Computed values

SrCaTi₂O₆(100) slab (Pmc2₁, no. 26), SrO termination above O, from the bulk band edges
functional: HSE06
electron affinity χ: 0.5 eV

o-hafnium dioxide (Pca2₁, no. 29), complex of an Y dopant on a Hf site and a Ta dopant on a Hf site (Y_Hf–Ta_Hf)
functional: HSE06
remark: some electrons of Ta_Hf–Y_Hf(-4) may be the host's own; some electrons of Ta_Hf(-3) may be the host's own
association energy (energy released on pairing) for (Ta_Hf-Y_Hf)′′′′ from Ta_Hf′′′ + Y_Hf′: -0.25 eV

BiB3O6 (Pca21), Pb on Bi's site
functional: HSE06
(0/1+) donor level above the valence band: 0.70 eV
(0/1+) donor level below the conduction band: 4.68 eV
(1-/0) acceptor level above the valence band: 0.98 eV
(1-/0) acceptor level below the conduction band: 4.39 eV

hafnium disulphide (R3̄m, no. 166), P dopant on a S site (P_S), Wyckoff position 6c at (0, 0, 0.38)
functional: DD-RSH-CAM
remark: further charges may be stable
(1-/3+) transition level above the valence band: 1.03 eV
(1-/3+) transition level below the conduction band: 1.02 eV

CrSnGeO₆(100) slab (P4₂nm, no. 102), 2 O termination above O, from the bulk band edges
functional: HSE06
valence band maximum below the vacuum level: 8.7 eV

wurtzite-kesterite CZSiS, S vacancy (V_S), Wyckoff position 2a (0.62, 0.14, 0.99)
functional: HSE06
(0/2+) transition level above the valence band: 0.33 eV
(0/2+) transition level below the conduction band: 2.72 eV
(1-/0) acceptor level above the valence band: 2.18 eV
(1-/0) acceptor level below the conduction band: 0.88 eV
(2-/1-) double acceptor level above the valence band: 2.34 eV
(2-/1-) double acceptor level below the conduction band: 0.71 eV

SrO₃ (Aea2, no. 41), Cl dopant on an O site (Cl_O), on the 8b lattice site at 0.12, 0.14, 0.62
functional: HSE06
remark: further charges may be stable
(1-/0) acceptor level above the valence band: 1.43 eV
(1-/0) acceptor level below the conduction band: 3.05 eV

SrCa₃Te₄ (Cmmm, no. 65), Te vacancy (V_Te), site multiplicity 4, Wyckoff letter i, coordinates 0, 0.25, 0
functional: r²SCAN+rVV10 with HSE06 band edges
remark: further charges may be stable
(1+/2+) double donor level above the valence band: 1.06 eV
(1+/2+) double donor level below the conduction band: 1.26 eV
(0/1+) donor level above the valence band: 1.94 eV
(0/1+) donor level below the conduction band: 0.37 eV

zinc aluminum telluride (I4̄, no. 82), Zn vacancy (V_Zn)
functional: r²SCAN+rVV10 with HSE06 band edges
remark: further charges may be stable
zero-phonon energy for electron capture at a centre of charge -1: 1.47 eV
Franck–Condon shift for electron capture at charge -1: 0.23 eV
average vibrational quantum for electron capture by a centre of charge -1: 26 meV
lower-bound Huang-Rhys factor for capture of an electron by the defect with charge -1: 8.7
classical energy barrier to non-radiative electron capture by the defect in charge state -1: 1.66 eV
PL band maximum ħω_max for radiative capture of a CBM electron in charge state -1: 1.24 eV

InSbSe (Cm), F on Se's site, site 2a at 0.89 0 0.22
functional: HSE06
remark: further charges may be stable
(1-/1+) transition level above the valence band: 1.12 eV
(1-/1+) transition level below the conduction band: 0.39 eV

HfSiO4 (I41/amd), Ti on Hf's site next to a vacancy of O
functional: HSE06
association energy (energy released on pairing) for Fermi energy at the valence band edge: 0.35 eV
association energy (energy released on pairing) for Fermi energy at mid-gap: 0.56 eV
association energy (energy released on pairing) for neutral pair from neutral constituents: 0.40 eV

YF3 (P63/m), interstitial Y, in the growth that favours it most
functional: r²SCAN with HSE06 band edges
defect formation energy ΔH_D,q (q = +3, E_F = E_V): -20.25 eV
defect formation energy ΔH_D,q (q = +2, E_F = E_V): -12.38 eV
defect formation energy ΔH_D,q (q = +1, E_F = E_V): -4.22 eV
defect formation energy ΔH_D,q (q = 0, E_F = E_V): 3.99 eV
defect formation energy ΔH_D,q (q = -2, E_F = E_V): 23.25 eV
defect formation energy ΔH_D,q (q = -3, E_F = E_V): 32.72 eV

Sr₆Sc₂Al₄O₁₅ (C2, no. 5), Li dopant on a Sr site (Li_Sr), Wyckoff position 4c at (0.17, 0.53, 0.5)
functional: r²SCAN with HSE06 band edges
PL band width W(300 K) for electron capture by the 0 state: 0.72 eV

Ga₄SnO₇ (Pmn2₁, no. 31), In dopant on a Sn site (In_Sn), optimal growth conditions for forming the defect
functional: r²SCAN with HSE06 band edges
defect formation energy ΔH_D,q (q = +1, E_F = E_V): -0.03 eV
defect formation energy ΔH_D,q (q = 0, E_F = E_V): 1.19 eV
defect formation energy ΔH_D,q (q = -1, E_F = E_V): 3.35 eV

CaTa4O11 (P6322), (11-20) surface, ending in 2 O over half a plane of O, 2 Ta, 2 O, Ta and 2 O
functional: r²SCAN
filled surface-state position with respect to the VB maximum: 0.82 eV
isotropic part of the surface stress tensor (positive for tension): 4.4 N/m

Nb₂NiP(101̄) slab (P2₁/m, no. 11), Ni termination above Nb
functional: r²SCAN
γ_surf: 2.7 J/m²